DFT results

a parallel bilayer of GaSe in AbbA BccB stacking, at +2% biaxial strain, sites lettered from the bottom, anions in capitals
functional: rev-vdW-DF2 with spin-orbit coupling
remark: not checked against measurements
VB maximum position w.r.t. the vacuum above the slab (at 0.18 of the Γ→K segment): -5.594 eV
contribution of layer 1 from the bottom to the valence band maximum: 49 %
contribution of layer 2 from the bottom to the valence band maximum: 51 %
conduction band edge at Γ with respect to the vacuum level above the slab: -4.647 eV
projected weight of the lowest-energy conduction band state on layer 1 from the bottom: 49 %
projected weight of the lowest-energy conduction band state on layer 2 from the bottom: 51 %